Computed values

1. monoclinic CuSnBiSe3 [P21/m, monoclinic], (010) facet, 8.1 Å thick layer: BEEF-vdW electron affinity 4.55 eV
2. monoclinic RbHgSbSe3 [P21/c, monoclinic], (001) facet, 4.2 Å thick layer: HSE06 electron affinity 3.30 eV
3. monoclinic SrSnS2 [Cm, monoclinic], (010) facet, 5.9 Å thick layer: TASK electron affinity 0.99 eV
4. tetragonal TbOCl (terbium oxide chloride) [P4/nmm, tetragonal], (100) facet, 3.9 Å thick layer: HSE06 electron affinity 1.80 eV